DD-RSH-CAM gives BaSrCrNbO6 [F-43m] (spins alternating (001) planes) a theoretical electronic band gap of 4.77 eV.

DFT-HSE06 predicts that Br₆CdSn [P3, no. 143] has a theoretical electronic band gap of 1.50 eV.

DFT-PBEsol gives F₄Gd₃S₂ [I4/mmm, no. 139] a theoretical electronic band gap of 0.00 eV.

DFT-HSE06 predicts that Mg2MnSe3 [Imm2] (at 1 GPa) has a theoretical electronic band gap of 2.82 eV.

HSE12 gives As₂Ni₄P₂PdRh₃ [Fmm2, no. 42] a theoretical electronic band gap of 0.00 eV.

DFT (LDA) predicts that CaGdIrPt [Amm2] has a theoretical electronic band gap of 0.00 eV.

DFT-HSE06 gives SSe₅Sn₂Ti [P3m1, no. 156] (at the lattice parameters of HfSn₂SSe₅) a theoretical electronic band gap of 1.10 eV.

DFT-HSE06 predicts that cubic perovskite CaNbO₃ has a theoretical electronic band gap of 0.00 eV.

HLE16 predicts that 4H-SZn (under uniaxial strain of -3% in the [11̄00] direction) has a theoretical electronic band gap of 3.62 eV. In experiments on unstrained SZn (4H, P63mc), the band gap is 3.85 eV.

HSE06+D3(BJ) predicts that HgN₆ [P2₁/c, no. 14] ((100)-plane biaxial strain: -1.5%) has a theoretical electronic band gap of 3.63 eV.

DFT-PBEsol predicts that Mn2FeCo [Imm2] has a theoretical electronic band gap of 0.00 eV.

vdW-DF-cx gives HfZnZr₄ [P4/mmm, no. 123] ((100)-plane biaxial strain: +1.5%) a theoretical electronic band gap of 0.00 eV.

DFT-HSE06 gives CoNbPtRu [Pmmm, no. 47] ((001)-plane biaxial strain: +1.5%) a theoretical electronic band gap of 0.00 eV.

DFT-HSE06 gives Co₂InMnN [P4/mmm, no. 123] (under uniaxial strain of +0.8% in the [001] direction) a theoretical electronic band gap of 0.00 eV.

OFR2 predicts that SrAu2GaAl [I-4m2] has a theoretical electronic band gap of 0.00 eV.

r²SCAN0 predicts that Hf₃O₁₈Si₃Y₄ [Cm, no. 8] has a theoretical electronic band gap of 6.62 eV.

MGGAC predicts that Mn₂Se₃ [R3̄, no. 148] has a theoretical electronic band gap of 0.00 eV.

MS2 predicts that AuBiCs₂ [Cmcm, no. 63] (remark: doubtful: the result may owe much to the strain of another method's geometry) has a theoretical electronic band gap of 1.02 eV.

HSE06+D3(BJ) predicts that Cd2SnGeS6 [R3] (on the lattice of Zn2SnGeS6) has a theoretical electronic band gap of 1.44 eV.

DFT-HSE06 gives As₂Ga₂InP [P3m1, no. 156] a theoretical electronic band gap of 0.97 eV.

DFT-PBEsol gives HPC-Bi₂O₃ a theoretical electronic band gap of 1.46 eV. When Bi2O3 (phase not stated) is measured, the band gap is 2.8 eV (n-type).

DFT-PBEsol gives Al₅As₃Se₃ [Pmm2, no. 25] (at 0.5 GPa) a theoretical electronic band gap of 1.10 eV.

HSE06+D3 predicts that CSe₂ [P4₂/mnm, no. 136] (at 1 GPa) has a theoretical electronic band gap of 2.78 eV.

DFT-HSE06 predicts that Al₂U [Fd3̄m, no. 227] (under uniaxial strain of +3% in the [001] direction) has a theoretical electronic band gap of 0.00 eV. In the lab, unstrained Al2U (Fd-3m) shows a band gap of 0 eV (a metal, no gap).